Calculated properties

When the band of the bend of OH bonded to two Hf (the 2nd highest in wavenumber of 5 such; 4 modes per cell) at the reacting site before the step O-H* + HfCl4 → O-HfCl3* + HCl on hydroxylated monoclinic HfO2(001), with 7.6 bridging OH per nm² (1.1 nm² cell) is calculated with r²SCAN+rVV10 (remark: such values missed their lab check in r2SCAN+rVV10), the intensity-weighted harmonic frequency ΣI_iω_i/ΣI_i is 723 cm^-1 and the harmonic wavenumber with deuterium substituted for hydrogen is 548 cm^-1.
We ran DFT (r2SCAN) on nickel at the coincidence interface joining Rh(111) to bcc Ta(110) (Rh-site substitution (most open site), one solute atom every 0.75 nm², 6:5 lattice match of surface cells, rotated 19.5°, Ta under -0.4% and -2.4% strain) (remark: not checked against measurements; an idealized interface, with no sites tried inside the Ta) and found that its impurity segregation energy with respect to the substitutional position in bulk Rh (negative = attractive) is 0.10 eV.
When a gain peak (mostly the antisymmetric N-C stretch of CH3 bonded to N) in the infrared difference spectrum (after less before, reacting groups only, field normal to the surface, 20 cm-1 line width) of the step SiMe3(NMe2) → SiMe3* + NMe2* on clean p(2×2)-reconstructed Si(100) surface with asymmetric dimers (in-plane cell area of 1.2 nm²) is calculated with r²SCAN+rVV10 (remark: not checked against measurements; the product may have lower forms), the ΔI_IR gained per cell (equal-height single line) is 1.5 km/mol.
When CH3 at Si-terminated MoSi2(112) (tetragonal polymorph) precovered by 4.0 PF3 per nm² (in-plane cell area 1.24 nm²) is calculated with r²SCAN+rVV10//rev-vdW-DF2 (remark: the same calculation in rev-vdW-DF2 missed its lab check on clean surfaces; the surface itself rearranges; the layer rearranges into a lower form than its reference; an adsorbed state may be short-lived; the layer has a lower arrangement that the search missed; the search may have missed a lower arrangement of the layer), the adsorption energy (negative values indicate binding) is -2.88 eV.
We ran RPBE on r²SCAN geometries on an extra Y atom in amorphous TaC (relaxed from the largest voids, mean over sites) (remark: the same calculation in r2SCAN missed its lab check; a learned potential made the glass; an estimate, as the glass settled further at some sites; the glass settled further at some sites; other atoms move most in some hops; single hops understate the barrier to diffusion) and found that its dissolution energy at the saddle point of the lowest-barrier hop, relative to bulk Y is 1.47 eV.
We ran hybrid DFT (HSE06) on a Ga vacancy with added H near the interface of pseudomorphic Al0.25Ga0.75N on GaN(0001) (4.2 Å into the Al0.25Ga0.75N from interface 1, the Ga face, (0001), of GaN against Al0.25Ga0.75N) (remark: one site in one model; this method missed its lab check) and found that its isotropic N-14 hyperfine coupling constant of the atom with the largest spin density, charge state -1 is 33.0 MHz.
When GaSb (F-43m) (in compression along [100], other stresses relaxed) is calculated with DFT (r2SCAN), the lowest normal-mode frequency of a small supercell at 14% compression strain (center-of-mass translations omitted, negative for an unstable mode) is 1.39 THz.
We ran RPBE + harmonic transition-state theory on rescaled r²SCAN geometries and vibrations on interstitial oxygen (O_i) diffusion in MoP (molybdenum phosphide) (P-6m2) (highest-D direction, near-isotropic, exposed to O2 at 1 bar, Henrian behavior and no compound precipitation assumed) (remark: not checked against measurements) and found that its common logarithm of the permeability coefficient in atoms per metre per second at 100 °C is -21.2, its common logarithm of the permeability coefficient in atoms per metre per second at 400 °C is -3.6 and its common logarithm of the permeability coefficient in atoms per metre per second at 800 °C is 4.6.
We ran LAK on r²SCAN geometries on an H atom (neighbours Ga at 1.59 Å (which has 3 O), In at 2.16 Å (5 O); nearest O at 2.31 and 2.36 Å) at an O vacancy with one H 2.7 Å away (charge 0; as H on metal; the missing O was bonded to 2 In and 2 Ga; the metals nearest to the vacant site are In at 1.9 Å, Ga at 2.1 Å, In at 2.2 Å, Ga at 2.5 Å and Ga at 3.6 Å) in amorphous ternary oxide containing indium and gallium in a mole ratio of 2 to 1 (remark: not checked against measurements; a learned potential made the glass; this form is never the stable one in HSE06) and found that its A_iso(¹H) is 73.1 MHz, its principal ¹H hyperfine coupling constant of least magnitude is 70.0 MHz, its intermediate-magnitude principal value of the ¹H hyperfine tensor is 71.2 MHz and its principal hyperfine parameter A_ii of ¹H (largest in magnitude) is 78.2 MHz.
When an N atom (bonded to 3 Ti at 2.13 to 2.16 Å and 2 Zr at 2.17 to 2.28 Å; 2.9 Å from the defect's centre; 1.3 Å outside the electrode's outer plane that the polarization points towards) at F on O's site (1.1 Å outside the electrode's outer plane that the polarization points towards) in a stack of TiN(111)/o-Hf0.5Zr0.5O2/TiN(111) capacitor is calculated with LAK ΔSCF on r²SCAN geometries (remark: atoms' shifts narrowly missed their lab check; one small model of the interface; includes a wider rearrangement of the stack; atoms move off their sites; the stack's own moments are left out), the N 1s CLS vs. the same atom with the defect absent is -0.61 eV.
We ran DFT (r2SCAN) on cubic BN (F-43m) containing 2.7×10²¹ cm⁻³ substitutional Si on B sites (3.12% site fraction) (periodic dopants in the neutral charge state, lattice vectors of the r2SCAN-relaxed undoped host, spin-orbit effects omitted) (remark: not checked against measurements) and found that its E_F − E_C (rigid-band approximation, undoped host at the same electron concentration) is 0.741 eV and its g(E_F) of the undoped host in the rigid-band model at equal electron concentration is 5.8e+21 per eV per cm³.
We ran rev-vdW-DF2 on Ir(CH2CHCHCH2)Cp adsorbed on Ir(111) precovered with 1.9 (Cp) per nm² (in-plane cell area 1.61 nm²) (remark: the layer has a lower arrangement that the search missed) and found that its longest Ir-C bond length in the adsorbate is 2.29 Å and its max. C-C bond length (adsorbate) is 1.44 Å.
When CoCp2 adsorbed on bare RuAl(110) (molecular adsorption, coverage 1.00 nm⁻²) is calculated with rev-vdW-DF2 (remark: the same calculation in r2SCAN+rVV10 missed its lab check; partly dissociated, with a bond stretched by over 18%; at best metastable, as a reacted form is lower in r2SCAN+rVV10), the E_ads (negative for stable adsorption) is -2.52 eV.
When vacancy-mediated migration of magnesium in MoN (molybdenum mononitride) (Pnma) (on the Mo site, paired with a V_Mo, axes b < c < a) is calculated with PBEsol on r²SCAN geometries (remark: not checked against measurements; the perfect host can distort, which makes this less sure; a structure wasn't relaxed in its final electronic state; activation energies built on it missed their lab check), the migration barrier E_m (∥ [010]) is 3.23 eV, the upper limit of the migration energy within the (100) plane is 3.40 eV, the E_m (3D), upper bound is 3.81 eV and the energy of the highest solute–vacancy exchange transition state above the lowest-energy solute–vacancy pair is 1.54 eV.
When the reaction Rh(acac)(cod)* → Rh(cyclo[CH2CH2CHCHCH2CHCHCH])(acac)* + H* on Rh(211) precovered with 11.2 H per nm² (1.78 nm² cell, acac: acetylacetonate, cod: 1,5-cyclooctadiene) is calculated with harmonic transition-state theory on optB88-vdW//rev-vdW-DF2 (remark: the same calculation in rev-vdW-DF2 missed its lab check on clean surfaces' barriers; any barrier to entering the layer is left out; may be too fast, as any rise to the separated fragments isn't counted), the log10 γ (reaction probability per gas-phase collision with the surface, no blocking by the layer, 300 °C) is 0.0.
We ran PBEsol ΔSCF on r²SCAN+rVV10 geometries on a Cl atom (in Cl3H2NTa; bonded to Ta; accepting 2 H bonds from N; one of 3 alike) of the adsorbed product of the step N-TaCl4* + NH2 → N-TaCl3(NH2)* + Cl (earlier: TaCl5 binds at N-H and loses Cl as HCl) on θ-TaN(0001), with a full layer of NH in the places of the next N (coverage 1.12 per nm²) (remark: its lab check passed, but had no case like this; an idealized termination; the slab is probably too thin, so it may be 0.4 eV off; the product may have lower forms) and found that its E_B(Cl 2p3/2) (E_F = 0, calibrated to one experimental line) is 198.86 eV.
When rock-salt MgO with 2 Zr for Mg and 4 Li for Mg in 16 formula units (lowest arrangement found, stress-free, space group C2/m, pseudocubic axes a ≤ b ≤ c, single domain at 0 K and fixed strain) is calculated with r²SCAN+rVV10 with PBEsol's Born charges and ε∞ (remark: this method missed its lab check; r2SCAN+rVV10 misses the rise in permittivity seen in real (Be,Mg)O films), the lowest principal static dielectric constant is 12.9, the intermediate principal component of the diagonalized static dielectric tensor is 13.1 and the maximum static dielectric eigenvalue ε_max is 14.0.
When a slab model of the antipolar orthorhombic Pbca Hf0.5Zr0.5O2 (100) surface (free-standing, 6 cation layers) (indices defined for lattice constants 10.0, 5.2, 5.1 Å, hafnium and zirconium occupying alternate planes, double-sided adsorption with 1 HF per side in a 27 Å² cell) is calculated with r²SCAN+rVV10 (remark: not checked against measurements; sensitive to the arrangement of H; the k-mesh can miss a band edge), the ionisation energy (mean of both faces) is 8.09 eV, the depth of the conduction band minimum below the vacuum level, averaged over both faces is 3.61 eV and the computed band gap E_g (counting any surface states) is 4.48 eV.
We ran harmonic transition-state theory on rev-vdW-DF2 on the decomposition of surface-bound N2O to surface-bound NO and N on Mo(110) with 10.7 coadsorbed O atoms per nm² (in-plane cell area 1.12 nm²) (remark: this method missed its lab check on clean surfaces' barriers; the layer rearranges into a higher form than its reference, and a lower one may exist; an adsorbed state may be short-lived; it may split as it lands; the layer has a lower arrangement that the search missed; the barrier may be far too high, as the path may not begin at the reactant's lowest pose; the barrier may be far too high, as the top wasn't joined to the reactant; no saddle, as the path falls straight to the products) and found that its log10(k_f/s⁻¹) at 200 °C is 7.0, its log10(k_f/s⁻¹) at 300 °C is 8.3 and its log10(k_f/s⁻¹) at 400 °C is 9.1.
We ran LAK on r²SCAN geometries on an O atom (bonded to 3 Ga; 1.46 Å from the defect) at an O vacancy (charge +2; the missing O was bonded to 3 Ga; nearest metals Ga at 1.7 Å, Ga at 2.1 Å, Ga at 2.2 Å, Ga at 2.5 Å and Ga at 3.3 Å) in amorphous ternary oxide containing indium and gallium in a mole ratio of 1 to 5 (remark: such values missed their lab check; a learned potential made the glass) and found that its ¹⁷O quadrupole coupling constant (C_Q) is 5.34 MHz.
When the (Sc_Al + B_Al) complex in AlN (aluminum nitride) (charge +1, spin 1/2, about Cs symmetry, nucleus: Al with 4 N at 1.87 to 1.93 Å, 1.93 Å from the atom with the most spin) is calculated with hybrid DFT (HSE06) (remark: the isotropic part lacks core polarization), the ²⁷Al isotropic hyperfine coupling constant is -23.5 MHz and the b(²⁷Al) = (A_∥ − A_iso)/2 is 1.13 MHz.
When the reaction Co(cyclo[C(CHCH3)CHCHCHCH])* → Co* + cyclo[C(CHCH3)CHCHCHCH]* on Co(0001) is calculated with harmonic transition-state theory on rev-vdW-DF2 (remark: this method missed its lab check on barriers; an adsorbate's ring lies on the surface, and has nearly left its metal), the log10(k_f/s⁻¹) at 200 °C is 10.2, the log10(k_f/s⁻¹) at 300 °C is 10.6 and the log10(k_f/s⁻¹) at 400 °C is 10.9.
We ran BEEF-vdW on rev-vdW-DF2 geometries on an ordered monolayer of the amine C6H7N (R-NH2 → RNH2*, R = phenyl) on bare (100)-oriented copper surface (surface density 5.26 molecules per nm², 2 in each cell) (remark: this kind of calculation missed its lab check; such changes were mostly too negative; not every molecule is bonded to the surface) and found that its change in work function after coating (Δφ) is -1.49 eV.
When a free-standing (100) film of 6 cation layers cut from non-polar orthorhombic (Pbcn) ZrO2 (indexed on a 5.0 × 5.6 × 5.2 Å cell, with 2 H2O taken up on each face per 29 Å² cell) is calculated with r²SCAN+rVV10 (remark: not checked against measurements; the Pbcn crystal isn't quite a minimum; the bare film is only metastable; sensitive to the arrangement of H), the ionization energy shift with respect to the bare film (referenced to the bulk band edge, average of both faces) is -1.66 eV.